1. MgCdSi2As2P2 (No. 1), carriers: holes: full matrix elements in PBEsol, on HSE06's bands hole mobility calculated with full matrix elements 290 cm²/(V s)
2. MgGe2O5 (Pmma), temperature: 300: r²SCAN κL,c(300 K) from DFT (r2SCAN) + phonon BTE 7.33 W/mK
3. Li2ScZrSb8O15N (C2): r2SCAN+rVV10 bulk modulus 50 GPa
4. Ti4Al7B24 (P6mm): r²SCAN mean atomic volume 8.6 A^3/atom